DFT results

Pca2_1 HfO2 (100) slab in vacuum (6 cation layers), c-axis polarization, 2 HF added to each side of the slab, in-plane cell area 25 Å²; PBEsol on r2SCAN+rVV10 geometries (remark: not checked against measurements; sensitive to the arrangement of H); absolute vacuum-level difference between the two surfaces 0.00 eV
Pca2_1 ZrO2 (010) slab in vacuum (6 cation layers), c-axis polarization, 1 HCl added to each side of the slab, in-plane cell area 27 Å²; r2SCAN on r2SCAN+rVV10 geometries (remark: not checked against measurements; sensitive to the arrangement of H); absolute vacuum-level difference between the two surfaces 0.00 eV
Pca2_1 Hf0.5Zr0.5O2 (010) slab in vacuum (6 cation layers), c-axis polarization, alternating hafnium and zirconium planes, HCl uptake of 1 per 27 Å² per side; HSE06 on r2SCAN+rVV10 geometries (remark: not checked against measurements; sensitive to the arrangement of H); absolute vacuum-level difference between the two surfaces 0.00 eV; ionization potential change ΔI compared with the bare slab (bulk valence band top to vacuum level, both faces averaged) 0.57 eV